monoclinic Al1 Na3 P2 (C2/c, #15), neutral point defect Va(Al), 24-atom cell by DFT (PBEsol) -> calculated widest gap near the Fermi level 0.986 eV, calculated gap between filled and empty levels 0.000 eV
trigonal ordered ZnS0.5Se0.5 (P3m1, #156), neutral point defect Va(Zn) (next to 3 S and 1 Se), under +1% of biaxial strain in the (0001) plane, 36-atom cell by MS2 -> calculated widest gap near the Fermi level 1.949 eV, calculated gap between filled and empty levels 0.000 eV
trigonal Al1 Sb1 (P3m1, #156), neutral point defect Va(Sb), under +1% of biaxial strain in the (0001) plane, 36-atom cell by HSEsol (remark: doubtful) -> calculated widest gap near the Fermi level 0.734 eV, net spin moment of the cell 1 μB; vs lab value: undoped Al1 Sb1 (phase not stated): band gap = 1.6 eV (indirect, approximate absorption edge, optical absorption)
rhombohedral Ge1 S4 Sb2 (R3m, #160), point defect Pb(Sb) (site 1 of 2), 1 in 8 by AM05 -> calculated widest gap near the Fermi level 0.213 eV, calculated gap between filled and empty levels 0.000 eV
cubic Al1 Ba2 O6 Ta1 (Fm-3m, #225) by DFT (PBEsol) -> calculated widest gap near the Fermi level 3.653 eV, calculated gap between filled and empty levels 3.653 eV
wurtzite MgO (P63mc), In substituting for Mg, 1 in 18 by DFT-LDA -> calculated widest gap near the Fermi level 2.571 eV, calculated gap between filled and empty levels 0.000 eV; vs lab value: undoped MgO (Fm-3m): band gap = 8.0 eV (probably optical gap)
tetragonal In1 N3 Y2 (I4/mmm, #139), neutral point defect Li(i), 30-atom cell by DFT (PBEsol) (remark: doubtful: the moment doesn't fit the electron count, so bands are partly filled on this k-mesh) -> calculated widest gap near the Fermi level 0.625 eV, calculated gap between filled and empty levels 0.000 eV
orthorhombic ordered Hf0.5Ti0.5O2 (P2_12_12, #18), point defect Zr(Hf), 1 in 4 by PBE0 -> calculated widest gap near the Fermi level 5.004 eV, calculated gap between filled and empty levels 5.004 eV; vs lab value: Hf0.5Ti0.5O2 (orthorhombic, Pbcn): optical gap = 3.42 eV (nanostructure, nanocrystalline sputtered film, allowed indirect transition, optical transmission)